formula; symmetry; method; remark; energy relative to the composition-weighted average of ZrO2 and SnO2 in their P42/nmc forms [meV/atom]
Zr3SnO8; I-42m; DFT (r2SCAN); doubtful: the cell and its end members may not have kept one structure; -10.97